Calculated properties

Within MS0, a substitutional tin impurity at the bismuth site in tetragonal Cs2Sr2AsBi (P4mm) (1 in 4) (remark: doubtful: it includes the strain energy of another functional's geometry) is found to have a substitution energy E_sub of 1.58 eV. A substitutional iron impurity at the silver site in wurtz-stannite CdAg2GeS4 (1 in 8) was studied in DFT (LDA) (remark: doubtful: it includes the strain energy of another functional's geometry), where its substitution energy E_sub equals 0.61 eV. Cd substituting for In in Zr5In (P-62m) (1 in 6) was studied in DFT-r2SCAN, where its substitution energy E_sub equals 0.76 eV. A substitutional cobalt impurity at the palladium site in tetragonal PdMgSrSi2 (I-4m2) (1 in 5) was studied in DFT-r2SCAN, where its substitution energy E_sub equals 1.63 eV. A substitutional cadmium impurity at the gallium site (site 1 of 3) in trigonal Ga3In3Sc2N8 (P3m1) (1 in 12) was studied in optB88-vdW (remark: doubtful: it includes the strain energy of another functional's geometry), where its substitution energy E_sub equals 2.75 eV. A substitutional cadmium impurity at the niobium site (4-fold site) in tetragonal Nb3Si2 (P4/mbm) (1 in 18) was studied in TPSS (remark: doubtful: it includes the strain energy of another functional's geometry), where its substitution energy E_sub equals 1.40 eV. A substitutional boron impurity at the carbon site in NaCl-type ThC (1 in 16) was studied in DFT-PBEsol, where its substitution energy E_sub equals 0.91 eV. Within MACE-MPA-0 (machine-learned potential), a substitutional silicon impurity at the phosphorus site (site 4 of 4) in triclinic Ga6InP7 (P1) (1 in 21) is found to have a substitution energy E_sub of 1.05 eV. Within DFT-PBEsol, Mo substituting for W in BaWO4 (C2/c) (1 in 4) (remark: doubtful: it relaxed to a cell whose proportions differ from the given one's by over 8%) is found to have a substitution energy E_sub of 0.38 eV. Within DFT-r2SCAN, a substitutional silver impurity at the zinc site in wurtzite ZnTe (1 in 18) is found to have a substitution energy E_sub of 1.44 eV. Within r²SCAN+D3(BJ)-ATM, a substitutional rhenium impurity at the tantalum site (site 2 of 2) in orthorhombic Ta3N5 (1 in 18) (remark: doubtful: it includes the strain energy of another functional's geometry) is found to have a substitution energy E_sub of 4.50 eV. Within r²SCAN+rVV10, Te substituting for Ta (site 2 of 2) in 6R-TaS2 (R3m) (1 in 8) is found to have a substitution energy E_sub of 5.18 eV.